First-principles data

MS2 gives Hf2N2O (P-1) (remark: doubtful: it includes the strain energy of another functional's geometry) a formation energy of -2.25 eV/atom.

DFT (PBE) predicts that In2GaBi3 (P3m1) has a formation energy of 0.02 eV/atom.

DFT (PBEsol) gives Rb2WCl3I3 (R3m) a formation energy of -1.09 eV/atom.

PBE+D3(BJ) predicts that Hf3VS8 (P2/m) has a formation energy of -1.47 eV/atom.

revPBE gives RuAg (P-6m2) a formation energy of 0.57 eV/atom.

DFT-LDA gives cubic PbZrO3 (Pmmm prior to relaxation) (remark: doubtful: it includes the strain energy of another functional's geometry) a formation energy of -2.73 eV/atom.

r2SCAN meta-GGA gives KBa4Sb3O (I4/mcm) (remark: doubtful: it includes the strain energy of another functional's geometry) a formation energy of -1.54 eV/atom.

MACE-MPA-0 (machine-learned potential) gives NaPdGa6 (P4/mmm) a formation energy of -0.28 eV/atom.

SevenNet-0 (machine-learned potential) predicts that BaSrRu2O6 (Amm2) has a formation energy of -1.71 eV/atom.

DFT (PBEsol) predicts that Cs2HgF4 (I4/mmm) has a formation energy of -2.22 eV/atom.

vdW-DF-C09 gives As2RuFeO6 (R3m) (remark: doubtful: it includes the strain energy of another functional's geometry) a formation energy of -1.15 eV/atom.

DFT (PBE) predicts that MgCdZnS3 (P3m1) has a formation energy of -0.93 eV/atom.